Calculated properties

When the reaction Cl* + Hf(MeCp)2Me(OMe) → OMe* + Hf(MeCp)2MeCl (Hf(MeCp)2Me(OMe) = methoxo(methyl)bis(methylcyclopentadienyl)hafnium) on chlorinated ($\bar{1}$11) surface of monoclinic HfO$_2$ with terminal and bridging Cl coverages of 2.3 and 6.9 nm⁻², respectively (surface cell area 1.31 nm², p = 10 Pa) is calculated with transition-state theory on ωB97M-V//r2SCAN+rVV10 (remark: r2SCAN+rVV10 missed its lab check on sticking probabilities; includes the strain of a crowded layer; with estimated vibrations), the log10(k/s⁻¹) from the adsorbed state at 250 °C is -7.3.
When the reaction Mo(MeCp)(CO)2(NO) → O* + C8H7MoNO2* (Mo(MeCp)(CO)2(NO) = dicarbonyl(methylcyclopentadienyl)(nitrosyl)molybdenum) at a full inhibitor layer of aniline (bound by aniline → C6H6N* + ½ H2; 4.5 per nm²), less one molecule per cell, on clean TiN(100) surface (surface cell area 1.78 nm², p = 10 Pa) is calculated with transition-state theory on rev-vdW-DF2//r2SCAN+rVV10 (remark: not checked against measurements; from a constrained structure, not a true saddle; its electronic state is in doubt; other bonds change too; the top may be a constrained point on the way into the layer; with estimated vibrations), the base-10 logarithm of the per-site net rate in s⁻¹ at 150 °C, assuming no competing reactions is -3.6, the base-10 logarithm of the per-site net rate in s⁻¹ at 250 °C, assuming no competing reactions is -3.3 and the base-10 logarithm of the per-site net rate in s⁻¹ at 350 °C, assuming no competing reactions is -3.1.
We ran HSE06-D3(BJ)//r2SCAN+rVV10 on the reaction O-H* + RuCp2 → O-Ru(C5H5)* + CpH (RuCp2 = bis(cyclopentadienyl)ruthenium) on α-cristobalite SiO2(101) with 4.9 single silanols per nm² (1.63 nm² cell) (remark: not checked against measurements) and found that its reaction energy from the separated reactants to the adsorbed products is 0.58 eV, its reaction energy from the separated reactants to the separated products is 2.22 eV and its desorption energy E$_{des}$ of the gas-phase product is 1.64 eV.